Simulation summary

formula & symmetry & case & functional & remark & result & experimental value \\
\hline
Mg2SbAsO6 & Cmcm, #63 & - & r²SCAN & - & static dielectric constant 14 & - \\
TiSc2GeN & P4/mmm, #123 & at the lattice parameters of Sc2TiSnN & r²SCAN & - & magnetic moment 0.3 μB/atom & - \\
Al3Ni6Ti2Ta & Immm, #71 & - & MACE-MPA-0 (machine-learned potential) & - & shear modulus (Hill average) 52.39 GPa; Young's modulus (Hill average) 142.3 GPa; highest zone-centre vibration of the computed cell 301.5 cm⁻¹; energy of mixing from TiNi2Al and TaNi2Al in the Fm-3m structure 0.965 meV/atom; Poisson's ratio (Hill average) 0.358; longitudinal speed of sound in a polycrystal 5.578 km/s & - \\
Pb2Si3 & R-3m, #166 & - & DFT-LDA & - & bulk modulus 60 GPa & - \\
ordered Mg0.25Zn0.75SiAs2 & P1, #1 & - & vdW-DF3-opt2 & doubtful: it includes the strain energy of another functional's geometry & formation energy -0.2 eV/atom & - \\
ordered Ta2.5Nb1.5Pt & Amm2, #38 & - & BEEF-vdW & - & density of states within about 0.4 eV of the Fermi level 1.080 states/eV per atom; energy of mixing from Nb4Pt and Ta4Pt in the Fmmm structure 4.077 meV/atom & - \\
ordered AuAlSe1.5Te0.5 & C2, #5 & - & GGA-PBEsol & without LO-TO splitting & highest zone-center phonon 358 cm-1 & - \\
AlAuSe2O8 & C2/m, #12 & - & r2SCAN+D3(BJ) & - & mean electronic relative permittivity 3.019; long-wavelength refractive index (mean over directions) 1.738 & - \\
Ti2ZrSi2 & P4/mbm, #127 & - & r2SCAN+SOC & - & formation energy -0.8 eV/atom & - \\
SnGa2Sr3Si & Imm2, #44 & +2.25% [001]/[100] shear strain & PET-OMAD-S (machine-learned potential) & - & lowest optical phonon at the zone centre (negative if imaginary) 46.34 cm⁻¹ & - \\
AlLiSe2 & I4/mcm, #140 & - & GGA-PBEsol & - & lowest optical phonon at the zone centre (negative if imaginary) -108.0 cm⁻¹; mean electronic relative permittivity 6.855; long-wavelength refractive index (mean over directions) 2.618; birefringence (extraordinary less ordinary index) 0.196 & - \\
Zn3S2Se & P3m1 & +1.5% biaxial strain in the (0001) plane & DFT-LDA & - & energy relative to the unstrained cell 3.888 meV/atom; mean in-plane stress, positive in tension 2.366 GPa & - \\
ordered Sn0.5Ge3.5C & I-4m2, #119 & biaxially strained by +2% in the (100) plane & DFT-LDA & - & volume 19 Å³/atom & - \\
hexagonal Na3Sb & P6_3/mmc, #194 & at a pressure of 2 GPa & HSE & - & calculated smallest direct gap 1.241 eV & Na3Sb (α, P63/mmc) at ambient pressure: band gap = 1.1 eV \\
BiTlF4 & P4/mmm, #123 & - & SevenNet-l3i5 (machine-learned potential) & - & formation energy -2.3 eV/atom & - \\
ZnLiCsSe2 & I-4m2, #119 & - & r²SCAN & - & electron effective mass 0.23 m_e & - \\